hydrogen interstitial (H_i) in a-InGaZnO4 quenched at a rate of 270 K/ps, realization no. 3 of the 168-atom cell by r²SCAN (remark: a learned potential made the glass; not checked against measurements; the RPA puts such levels lower in energy; the trap may ionise in a larger cell) → defect level +1/-1 below E_C (positive = below the CBM), with each charge state at its minimum-energy site -0.91 eV